SOGGA11 gives a sulfur substitutional on chlorine (S(Cl)) (site 2 of 2) in PbCaNa₂Cl₆ (R3, No. 146) (1 in 18) (remark: doubtful: it includes the strain energy of another functional's geometry) a ΔE_sub of 2.96 eV.
DFT-PBEsol gives As substituting for P (site 2 of 7) in TaNbMo5P7 (P3m1) (1 in 21) a ΔE_sub of 0.92 eV.